Simulation summary

full-Heusler Fe2TiSi / r²SCAN+SOC / Δ_SO 0.025 eV / valence-band spin splitting 0.00 meV / valence-band linear Rashba/Dresselhaus spin-splitting coefficient 0.00 eV Å / spin-orbit-induced spin splitting in the conduction band 0.00 meV / CB spin-splitting coefficient α 0.00 eV Å
Y2MgCu3Ga4 [P-4m2, #115] / DFT-r2SCAN / real part of the relative permittivity at 633 nm -3.2 / ε″(633 nm) 15
Cu3FeS8 [R-3] / DFT-r2SCAN / magnetic moment per atom 0.0 μB/atom
Sr2Ta2O5N [P4/mmm, #123] / DFT-r2SCAN / mean Bader charge on strontium atoms 1.61 e / mean Bader charge on tantalum atoms 2.73 e / mean Bader charge on oxygen atoms -1.39 e / mean Bader charge on nitrogen atoms -1.73 e
MoFe4Pt [F-43m, #216] / DFT-r2SCAN / 4d-projected local density of states at the Fermi level per eV per molybdenum atom 0.71 / 3d-projected local density of states at the Fermi level per eV per iron atom 0.55 / 5d-projected local density of states at the Fermi level per eV per platinum atom 0.20
ScRh5Ga4 [P4/mmm, #123] / DFT-r2SCAN / real part of the relative permittivity at 633 nm 3.6 / ε″(633 nm) 17
Sc8GeTe4Se3 [R-3m, #166] / DFT-r2SCAN / ε_2^inter(3 eV) 5.6 / ε_2^inter(5 eV) 8.1
BaSrCuO4 [I4mm] / DFT-r2SCAN / atomic volume 14 Å³ per atom
Hf3TaRu2 [P4/mmm] / DFT-r2SCAN / shortest Hf–Ru distance 2.79 Å / shortest Hf–Ta distance 2.98 Å
Ba2CdZnAs2F2 [P-4m2] / DFT-r2SCAN / DOS effective mass m_d* of the conduction band 0.37 mₑ / conduction band effective density of states N_c at room temperature 5.6e+18 cm⁻³ / gap to the next-higher conduction band 0.97 eV / valence-band hole effective mass 0.53 mₑ / valence band DOS mass 2.7 mₑ / valence band effective density of states N_v at room temperature 1.1e+20 cm⁻³
La2Ir4SnAs3 [P-4m2, #115] / DFT-r2SCAN / atomic volume 19 Å³ per atom
argyrodite Cu8SiSe6 [Pmn2_1, #31] / DFT-r2SCAN / ΔE_f -0.2 eV per atom
ScInO3 [P6_3/mmc, #194] / DFT-r2SCAN / band gap pressure coefficient 37.1 meV/GPa / computed hydrostatic deformation potential of the gap (dE_g/dlnV) -6.29 eV / computed volume deformation potential of the minimum direct band gap -6.29 eV / B 170 GPa
NbF5 [Pnma, #62] / r²SCAN+rVV10 / ΔE_f -3.3 eV per atom; vs observed: NbF5 (C2/m): formation enthalpy = -1813.8 kJ/mol (298 K)
K2FeO4 [Pnma] / r²SCAN+U / DOS effective mass m_d* of the conduction band 12 mₑ / conduction band effective density of states N_c at room temperature 1e+21 cm⁻³ / energy of the next same-spin conduction band above the lowest conduction band 0.00 eV / valence-band hole effective mass 12 mₑ / valence band DOS mass 17 mₑ / valence band effective density of states N_v at room temperature 1.8e+21 cm⁻³
RbCaCoCl5 [C2/c, #15] / r²SCAN+U+rVV10 / computed smallest valence-to-conduction band separation at the same k-point 3.75 eV
LaVGe3 [P63/mmc] / DFT-r2SCAN / elastic constant C11 204 GPa / elastic constant C12 59.4 GPa / elastic constant C13 40.1 GPa / elastic constant C33 143 GPa / elastic constant C44 65.5 GPa
Cr3SCl7 [P3m1] / r²SCAN+U+rVV10 / S NQCC (absolute value) 6.62 MHz / highest-frequency S NQR line 3.31 MHz
La2TiPd9 [P4/mmm, #123] / DFT-r2SCAN / compression modulus 136 GPa
CsCuPuCl6 [C2, #5] / r²SCAN+rVV10 / abs(m_spin) on Cu (SOC) 0.36 Bohr magnetons / abs(m_spin) on Pu (SOC) 4.11 Bohr magnetons / net spin magnetic moment including spin–orbit interaction 3.85 μB per formula unit
YMn2C2 [Fddd, #70] / DFT-r2SCAN / resistivity × MFP, worst axis 33.9 ×10⁻¹⁶ Ω m²
Zr4Ag3Au [P4mm, #99] / DFT-r2SCAN / ε_2^inter(3 eV) 13 / ε_2^inter(5 eV) 7.8
Ba2Pd5Ag5 [Pmmm] / DFT-r2SCAN / mean Bader charge on barium atoms 1.34 e / mean Bader charge on palladium atoms -0.41 e / mean Bader charge on silver atoms -0.13 e
AuC3NH5Cl [P21/m] / r²SCAN+rVV10 / m_e* 2.90 mₑ